Computed values

[DFT-PBEsol] Y4O4TeSe (space group Cmmm): harmonic mean of the directional hole effective masses = 0.546 mₑ